Q: What does PET-OMat-S (machine-learned potential) give for monoclinic CoNi3Ge2Si2 (space group #6) (+2.25% biaxial strain in the (001) plane)?
A: The volume is 13.0 Å³ per atom.

Q: What does PBEsol give for rhombohedral SnPb4SeTe4 (space group #160)?
A: The energy of formation is -0.39 eV per atom.

Task: estimate the PBE+D3(BJ) result for α-SnO (space group #129) (-1% biaxial strain in the (001) plane).
Answer: density of states within about 0.2 eV of the Fermi level 0.051 states/eV per atom, energy relative to the unstrained cell 2.105 meV/atom and mean in-plane stress, positive in tension -1.695 GPa

Task: estimate the revPBE result for trigonal InYAl2N4 (space group #156).
Answer: mean electron mass 0.22 electron masses

Q: What does GFN1-xTB (tight binding) give for hexagonal B4N3P (space group #187) (remark: doubtful: it relaxed to a cell whose proportions differ from the given one's by over 8%)?
A: The bulk modulus is 117 GPa.

Q: What does vdW-DF-cx give for BaCaHf2O6 (space group P4/mmm)?
A: The hole mass (harmonic mean over directions) is 1.221 m_e.

Q: What does GW (G0W0@LDA) give for cubic BaF2 (space group Fm-3m)?
A: The calculated smallest direct gap is 9.906 eV.
When it is measured, the smallest direct gap is 11.0 eV (fluorite, single crystal, Γ15-Γ1 interband transition, above exciton peak, reflection spectra).

Task: estimate the PBE+rVV10L result for cubic PbZrO3 (space group Pm-3m).
Answer: lowest optical phonon at the zone centre (negative if imaginary) -123.8 cm⁻¹

Task: estimate the AM05 result for orthorhombic Mn4InAlB4 (space group #65).
Answer: net moment 0.36 μB per atom

Task: estimate the PET-OMat-S (machine-learned potential) result for A15 Ti3Ir.
Answer: energy of formation -0.61 eV per atom

Task: estimate the PET-OMAD-S (machine-learned potential) result for tetragonal Pt2NCl (space group #115).
Answer: lowest optical phonon at the zone centre (negative if imaginary) 104.8 cm⁻¹

Task: estimate the r2SCAN result for trigonal LiMoP2O8 (space group #143) (remark: doubtful: it includes the strain energy of another functional's geometry).
Answer: energy of formation -2.14 eV per atom